Simulation summary

formula, space group, functional, remark, magnetic moment [μB per atom]
La3Y9Sc7Al12SbO48, No. 146, r²SCAN, -, 0.0
PbIn8O8, No. 225, r²SCAN, -, 0.0
CdSi7P2, No. 119, r2SCAN+rVV10, -, 0.0
LaPrTe2, No. 166, r2SCAN+rVV10, 4f moments left out, 0.0
TlTaO3, P41212, r²SCAN, -, 0.0
La2NiIrSi2, No. 44, revTPSS, -, 0.0
Al3BO6, Pnma, r²SCAN, -, 0.0
TiV4WSi2, No. 115, r²SCAN, -, 0.0
MgAu4Zn3, No. 123, r²SCAN, -, 0.0
CaPbCu2SnTe4, No. 1, r2SCAN+rVV10, -, 0.0
AgO, No. 84, r²SCAN, -, 0.0
La2W3O12, No. 230, r2SCAN0, -, 0.0
L21 Fe2TiSi, -, r²SCAN, -, 0.0
NiMn4N5, I4/mmm, r²SCAN, -, 0.0
Mg5B6O2, No. 166, r²SCAN, -, 0.0
KZr5N6, No. 166, r²SCAN, the magnetic order is undecided, 0.0